DFT results

| Formula | Case | Theory | Remark | Total in-plane IR intensity per cell (both components added) [km/mol] |
|---|---|---|---|---|
| (001) face of silicon (2×1 structure, rest of the surface covered with H) | band of the antisymmetric C-H stretch of CH3 bonded to Si (2 modes per cell) at the reacting site after the step SiH3CH3(g) → SiH2CH3* + H* (at the two atoms of one dimer (bare Ge and bare Ge)), lateral cell size 2.4 nm² | GGA-PBEsol | not checked against measurements; the product may have lower forms; rough, from few k-points | 1.7 |
| (101) surface of α-cristobalite SiO₂ with 4.9 Q³ silanols/nm² | band of the C-C stretch of CH bonded to two C and Hf (mixed with the rock of CH3 bonded to N; skeletal bend at Hf bonded to five C, two N and O; the lower in wavenumber of 2 such; one mode per cell) at the reacting site before the step O-Hf(C5H5)(NMe2)2* → O-HfH(C5H5)(NMe2)* + MeN=CH2 (earlier: HfCp(NMe2)3 binds at O-H and loses NMe2 as HNMe2), lateral cell size 1.6 nm² | GGA-PBEsol | not checked against measurements; rough, from few k-points | 0.2 |